We ran r2SCAN on triclinic Hf<sub>4</sub>TeO<sub>10</sub> (No. 2) and found that its density is 8.98 g/cm³, its energy above competing phases is 57 meV/atom and its cohesive energy is 6.95 eV/atom. We ran the study of doping limits (r2SCAN+rVV10, against HSE06's band edges) on orthorhombic AlSb<sub>2</sub> (No. 36) and found that its p-type doping limit above the valence-band top is -0.29 eV, its n-type doping limit below the conduction-band bottom is -0.10 eV and its lower doping limit is -0.29 eV. When MgZnO2 (Pna21) is calculated with r2SCAN+rVV10, the electrons' distance to the next band at their edge is 4.21 eV, the holes' least distance to the next band, among the states near their edge is 0.00 eV, the hole mass in the lightest direction is 3.47 mₑ, the hole mass in the heaviest direction is 4.57 mₑ, the distance from the holes' edge to the other spin's is 0.00 eV and the holes' distance to the next band at their edge is 0.02 eV. When monoclinic SnK<sub>3</sub>Cl<sub>5</sub> (No. 14) is calculated with r2SCAN, the calculated band gap is 4.21 eV. We ran r2SCAN on Fe2GaB2 (Cmcm) and found that its energy of formation is -0.15 eV/atom. When the point defect H<sub>i</sub> in trigonal SnCa<sub>2</sub>Te<sub>3</sub> (No. 164) is calculated with the study of a defect (r2SCAN+rVV10, against HSE06's band edges), the defect's formation energy in mid-gap, under the growth that favours it is 1.58 eV. When ferroelectric LiTaO3 (R3c) is calculated with r2SCAN+rVV10, the density-of-states mass of the electrons is 4.48 mₑ, the density-of-states mass of the holes is 7.33 mₑ, the electrons' least distance to the next band, among the states near their edge is 0.00 eV, the electron mass in the lightest direction is 0.85 mₑ, the electron mass in the heaviest direction is 2.00 mₑ and the distance from the electrons' edge to the other spin's is 0.00 eV. We ran r2SCAN on orthorhombic Pt<sub>5</sub>TiSi (No. 63) and found that its net moment is 0.00 μB/atom. When the (001) monoclinic ordered Mg<sub>0.8</sub>Cd<sub>0.2</sub>Te surface (No. 4) (against: water) is calculated with r2SCAN+rVV10 (remark: about 0.4 eV more on a face of like energy), the semilocal ionisation energy is 6.00 eV and the semilocal electron affinity is 3.28 eV. When monoclinic ThIBr<sub>3</sub> (No. 12) is calculated with HSE06+D3, the net moment is 0.00 μB/atom. We ran DD-r2SCANH with spin-orbit coupling on SnI2 (P-3m1) and found that its excess of the least direct gap over the band gap by DD-r2SCANH is 0.00 eV. When Ca2SiS4 (Pnma) is calculated with r2SCAN+U ΔSCF, scaled to measurement, the estimated energy of Ce³⁺'s lowest 4f-5d absorption is 2.63 eV. We ran r2SCAN on Zr3SiC (Cmcm) and found that its energy of formation is -0.88 eV/atom. When the (11-21) hexagonal Sr<sub>3</sub>GeO surface (No. 194) is calculated with r2SCAN, the work function is 2.57 eV. When monoclinic In<sub>23</sub>MnAs<sub>8</sub>Se<sub>23</sub>Br (No. 8) is calculated with r2SCAN+rVV10, the density is 5.29 g/cm³, the energy above competing phases is 42 meV/atom, the cohesive energy is 3.28 eV/atom and the states at Fermi level is 0.00 per eV per atom. We ran r2SCAN on the (11-216) surface of SrO (P63/mmc) (remark: on (1 1 −2 16), C next to Sr, H to O and Sr) and found that its barrier to splitting gaseous CH4 in r2SCAN is 0.34 eV, its barrier to splitting adsorbed CH4 in r2SCAN is 0.54 eV and its transition-state energy for splitting CH4 in r2SCAN is 0.34 eV. We ran r2SCAN+rVV10 on the (102) orthorhombic AlCu<sub>3</sub> surface (No. 59) and found that its surface energy is 1.87 J/m2. We ran r2SCAN+rVV10 on rhombohedral BeSr<sub>3</sub>O<sub>4</sub> (No. 167) and found that its energy of formation is -3.04 eV/atom. We ran r2SCAN on Rh2Ir7HgSn8Bi2 (R-3m) and found that its energy of formation is -0.22 eV/atom. We ran HSE06 on monoclinic NiLa<sub>2</sub>CaO<sub>6</sub> (No. 14) and found that its calculated band gap is 3.26 eV. When monoclinic SnSc<sub>2</sub>Nd<sub>2</sub>SiO (No. 12) is calculated with r2SCAN (remark: 4f moments left out), the largest atomic moment is 0.20 μB, the magnetisation is 0.12 T, the size of the spin polarisation at Fermi level is 6 % and the lead of parallel spins over the best other order is 6 meV per magnetic atom. When orthorhombic Nb<sub>2</sub>BaO<sub>6</sub> (No. 55) is calculated with r2SCAN, the net moment is 0.00 μB/atom. When tetragonal VScMgO<sub>4</sub> (No. 91) is calculated with HSE06, the calculated band gap is 2.77 eV. When Zr5AgIn2 (Cmmm) is calculated with r2SCAN, the net moment is 0.00 μB/atom.